Calculated properties

[HSE06 at r2SCAN's lattice] MgO (space group Fm-3m), C on O's site, charge +4, C3v symmetry: mean distance from C to 3 O neighbours (for the defect's C) = 1.450 Å